DFT results

triclinic AuV₂ (P-1) | r²SCAN | near-Fermi-level density of states (DOS, window half-width ≈ 0.4 eV): 0.972 states/eV per atom
monoclinic As₂Bi₃La₆Sb (C2/m), at 1.5 GPa | GGA-PBEsol | near-Fermi-level density of states (DOS, window half-width ≈ 0.4 eV): 0.242 states/eV per atom
tetragonal AgAuHf₈Rh₂ (I4/mmm) | TM | near-Fermi-level density of states (DOS, window half-width ≈ 0.4 eV): 0.610 states/eV per atom | alloy formation enthalpy from the P4/mmm parent compounds Hf₄RhAu and Hf₄RhAg: -1.407 meV/atom
orthorhombic Mg₃NbPt₆Ta₂ (Cmmm) | r²SCAN | near-Fermi-level density of states (DOS, window half-width ≈ 0.4 eV): 0.380 states/eV per atom | ω_max(Γ) of the simulation cell: 323.3 cm-1 | alloy formation enthalpy from the P4/mmm parent compounds MgTaPt₂ and MgNbPt₂: -1.639 meV/atom